{"formula": "C30H24N4O2", "sg": "P1", "xc": "r²SCAN+rVV10", "mean Bader charge (C) [e]": 0.14, "mean Bader charge (H) [e]": 0.10, "mean Bader charge (O) [e]": -1.21, "mean Bader charge (N) [e]": -1.09}
{"formula": "TbFeSi", "sg": "P4/nmm", "xc": "DFT (r2SCAN)", "reflectance (450 nm) [%]": 43, "reflectance (550 nm) [%]": 44, "reflectance (633 nm) [%]": 48, "reflectance (650 nm) [%]": 49}